Simulation summary

We ran MACE-MPA-0 (machine-learned potential) on TiV2Mn (space group Fm-3m, #225) and found that its elastic constant C11 is 241.8 GPa, its elastic constant C12 is 95.88 GPa and its elastic constant C44 is -15.33 GPa.

When KCu3S2 (space group R-3m, #166) is calculated with PET-OMAD-S (machine-learned potential), the elastic constant C11 is -4.62 GPa, the elastic constant C12 is 156.1 GPa, the elastic constant C13 is 36.54 GPa, the elastic constant C33 is 82.73 GPa and the elastic constant C44 is 6.22 GPa.